At the DFT-r2SCAN level, TiMoAl6 (P4/mmm) shows a ρ of 4.19 g/cm^3, an energy relative to the most stable decomposition products of -1 meV per atom, a cohesive energy per atom of 4.38 eV per atom and a D(EF) of 0.22 per eV per atom.

According to DFT-r2SCAN, pyrochlore La2Hf2O7 (Fd-3m) has a ρ of 7.93 g/cm^3, an energy relative to the most stable decomposition products of -70 meV per atom and a cohesive energy per atom of 7.53 eV per atom. As measured, La2Hf2O7 (Fd-3m) has a density of 7.84 g/cm³ (pyrochlore).

According to DFT-r2SCAN, Ti2GaGe3 (C222) has a ρ of 6.67 g/cm^3, an energy relative to the most stable decomposition products of 74 meV per atom, a cohesive energy per atom of 4.36 eV per atom and a D(EF) of 0.49 per eV per atom.

At the DFT-r2SCAN level, SrZn2O3 (Cmc21) shows a ρ of 5.21 g/cm^3, an energy relative to the most stable decomposition products of 23 meV per atom and a cohesive energy per atom of 4.28 eV per atom.

At the r2SCAN+rVV10 level, Sc4GaTe3 (Pm-3m) shows a ρ of 5.43 g/cm^3, an energy relative to the most stable decomposition products of 98 meV per atom, a cohesive energy per atom of 4.54 eV per atom and a D(EF) of 0.40 per eV per atom.

At the DFT-r2SCAN level, In3GaN4 (Cm) shows a ρ of 6.74 g/cm^3, an energy relative to the most stable decomposition products of 47 meV per atom and a cohesive energy per atom of 3.84 eV per atom.

At the r2SCAN+rVV10 level, Nb6FeAl (Pm-3) shows a ρ of 7.89 g/cm^3, an energy relative to the most stable decomposition products of 29 meV per atom, a cohesive energy per atom of 6.27 eV per atom and a D(EF) of 0.75 per eV per atom.

According to DFT-r2SCAN, Nb2Mo (I4/mmm) has a ρ of 9.10 g/cm^3, an energy relative to the most stable decomposition products of -2 meV per atom, a cohesive energy per atom of 6.24 eV per atom and a D(EF) of 0.85 per eV per atom.